Compound & System & Method & Remark & Initial-state O 1s binding-energy shift (relative to its element's mean in the defect-free film) [eV] & Initial-state O 1s binding-energy shift (relative to the same atom without the defect) [eV] \\
\hline
InGaZnO$_4$ with an amorphous structure & O atom (bonded to 1 In, 1 Ga and 2 Zn; 3.21 Å from the defect) at an O vacancy (charge +2; the missing O was bonded to 2 Ga and 1 Zn; nearest metals Ga at 2.1 Å, Zn at 2.2 Å, Ga at 2.6 Å, Zn at 3.0 Å and In at 3.2 Å) & r2SCAN & not checked against measurements; a learned potential made the glass; without the cell's charged background, about 0.2 eV higher per unit of positive charge; with the core hole its sign may differ & 0.76 & 0.17 \\